Formula; Case; Theory; Remark; Result
amorphous indium zinc oxide with an atomic In:Zn ratio of 5:1; O atom (bonded to 4 In at 2.13 to 2.33 Å), defect-free, quenched sample 6; r²SCAN with semicore states; "such values missed their lab check; a learned potential made the glass"; quadrupole coupling C_Q of ¹⁷O 1.97 MHz
(2×2)-O/Ru(0001) (0.25 ML, hcp hollow); C atom (bonded to 3 H and Hf) of intact adsorbed Hf(MeCp)2Me(OMe), coverage 0.57 per nm²; r²SCAN ΔSCF on r²SCAN+rVV10 geometries; "its lab check passed, but had no case like this; at best metastable, as a reacted form is lower"; core-level C 1s binding energy (from the Fermi level, calibrated to one measured line) 282.57 eV
supported Mg_3 cluster on bare MgO(100); lowest form found, unreacted with the surface; GGA-PBEsol; the same calculation in r2SCAN+rVV10 missed its lab check; "binding energy per atom against isolated adatoms (positive if bound) 0.16 eV; energy to detach one atom as an isolated adatom 0.40 eV; energy per atom relative to the bulk metal 1.08 eV; binding energy per atom against free atoms (positive if bound) 0.63 eV"
Al-doped CdTe (F-43m, 4.5×10²⁰ cm⁻³, 3.12% of Cd sites substituted); periodic array of neutral dopants, at the undoped r2SCAN+rVV10 lattice, no spin-orbit coupling; TASK on r²SCAN geometries; not checked against measurements; "shift of the valence band edge on doping (aligned at the host's cores) -0.063 eV; spectral weight kept by the valence band edge 97 %; share of the valence band edge on Al 0.1 %; shift of the conduction band edge on doping (aligned at the host's cores) -0.091 eV; spectral weight kept by the conduction band edge 98 %; share of the conduction band edge on Al 1.9 %"